Within r2SCAN+rVV10, tetragonal La₄IrS₃ in I4/mmm, no. 139 is found to have an imaginary part of the interband dielectric function at 3 eV of 11 and an imaginary part of the interband dielectric function at 5 eV of 7.3.
Within r2SCAN, hexagonal Ti₄ZnGaN₂ in P-6m2, no. 187 is found to have an imaginary part of the interband dielectric function at 0.5 eV of 52, an imaginary part of the interband dielectric function at 0.75 eV of 45, an imaginary part of the interband dielectric function at 1 eV of 51, an imaginary part of the interband dielectric function at 1.25 eV of 33, an imaginary part of the interband dielectric function at 1.5 eV of 23 and an imaginary part of the interband dielectric function at 2 eV of 18.